Computed values

Q: What does r²SCAN shifted to the HSE06 gap give for YCuS2 in P-421m?
A: The n∞ is 2.58, the electronic dielectric constant is 6.68, the index of refraction at 589 nm is 2.81, the Δn (long-wavelength limit) is 0.147, the Δn at 589 nm is 0.184 and the threshold energy for direct absorption of 1 per micrometer is 2.57 eV.

Task: estimate the r²SCAN shifted to the HSE06 gap result for Fr2LiMnH6 in P-3m1.
Answer: n∞ 1.77, electronic dielectric constant 3.13, index of refraction at 589 nm 1.81, Δn (long-wavelength limit) 0.002, Δn at 589 nm 0.003 and Abbe value 26

Task: estimate the r²SCAN+rVV10 shifted to the HSE06 gap result for K2SnBr4 in P21212.
Answer: n∞ 1.92, electronic dielectric constant 3.69, index of refraction at 589 nm 2.00, Δn (long-wavelength limit) 0.037, Δn at 589 nm 0.044 and Abbe value 15

Task: estimate the r²SCAN+rVV10 shifted to the HSE06 gap result for C₂₄H₂₆Cl₂CoN₄O₁₆ in P-1, no. 2.
Answer: n∞ 1.79, electronic dielectric constant 3.21, index of refraction at 589 nm 1.86, Δn (long-wavelength limit) 0.251, Δn at 589 nm 0.287 and Abbe value 11

Q: What does r²SCAN shifted to the HSE06 gap give for Th2S5 in Pbcn?
A: The n∞ is 3.04, the electronic dielectric constant is 9.25, the index of refraction at 589 nm is 3.42, the Δn (long-wavelength limit) is 0.439, the Δn at 589 nm is 0.735 and the Abbe value is 4.5.

Task: estimate the r²SCAN+rVV10 shifted to the HSE06 gap result for niobium oxytrifluoride (NbOF₃) in Aem2, no. 39.
Answer: n∞ 1.84, electronic dielectric constant 3.40, index of refraction at 589 nm 1.89, Δn (long-wavelength limit) 0.109, Δn at 589 nm 0.140 and Abbe value 28

Task: estimate the r²SCAN shifted to the HSE06 gap result for strontium tantalum oxynitride (SrTaO₂N) in Pc, no. 7.
Answer: n∞ 2.38, electronic dielectric constant 5.67, index of refraction at 589 nm 2.53, Δn (long-wavelength limit) 0.146, Δn at 589 nm 0.221 and threshold energy for direct absorption of 1 per micrometer 2.93 eV

Q: What does r²SCAN+U shifted to the HSE06 gap give for Ra₂CrNbO₆ in Fm-3m, no. 225?
A: The n∞ is 2.24, the electronic dielectric constant is 5.03, the index of refraction at 589 nm is 2.32, the Abbe value is 23, the threshold energy for direct absorption of 1 per micrometer is 4.14 eV and the theoretical blueshift of the absorption onset from the bandgap is 0.49 eV.

Q: What does r²SCAN+rVV10 shifted to the HSE06 gap give for Cs₄US₄ in I-42m, no. 121?
A: The n∞ is 1.85, the electronic dielectric constant is 3.41, the index of refraction at 589 nm is 1.89, the Δn (long-wavelength limit) is 0.014, the Δn at 589 nm is 0.015 and the Abbe value is 24.

Q: What does r²SCAN+U shifted to the HSE06 gap give for α-nickel pyrophosphate?
A: The n∞ is 1.72, the electronic dielectric constant is 2.96, the index of refraction at 589 nm is 1.74, the Δn (long-wavelength limit) is 0.040, the Δn at 589 nm is 0.043 and the Abbe value is 59.

Q: What does r²SCAN+U shifted to the HSE06 gap give for Na2SrMnV2O8 in P21/c?
A: The n∞ is 1.97, the electronic dielectric constant is 3.87, the index of refraction at 589 nm is 2.03, the Δn (long-wavelength limit) is 0.004, the Δn at 589 nm is 0.015 and the Abbe value is 19.

Q: What does r²SCAN+rVV10 shifted to the HSE06 gap give for Tl₄Sm₃DyS₈ in R-3m, no. 166?
A: The n∞ is 2.59, the electronic dielectric constant is 6.69, the index of refraction at 589 nm is 2.77, the Δn (long-wavelength limit) is 0.054, the Δn at 589 nm is 0.069 and the threshold energy for direct absorption of 1 per micrometer is 3.08 eV.